| formula | symmetry | method | lowest zone-centre optic mode frequency (negative when imaginary) [cm-1] |
|---|---|---|---|
| rhombohedral Sr₂CsO₆I | R-3, #148 | SevenNet-l3i5+D3(BJ) (machine-learned potential) | 54.81 |